Al at the (11-21)[1-100] symmetric tilt boundary in hexagonal close-packed Ru, on Ru sites, solute coverage 1.19 atoms/nm² by r2SCAN meta-GGA => d_min(Al-Ru) 2.53 Å, Q_Bader of solute Al 2.03 e, extra boundary-normal displacement of the grains compared with the clean boundary (positive = expansion) -0.01 Å